First-principles data

| crystal | symmetry | system | theory | remark | result |
|---|---|---|---|---|---|
| CaSn2 | R-3m | - | DFT-PBEsol | - | density of states within about 0.2 eV of the Fermi level 0.219 states/eV per atom; mean Fermi velocity 4.725 10⁵ m/s; shear modulus (Hill average) 26.94 GPa; Young's modulus (Hill average) 66.30 GPa; elastic constant C11 74.35 GPa; elastic constant C12 25.55 GPa |
| (1 1 0)-oriented Pd3AuZn4 surface | P4/mmm | d_slab = 10.2 Å | r2SCAN+SOC | doubtful | density of states within about 0.2 eV of the Fermi level 0.310 states/eV per atom |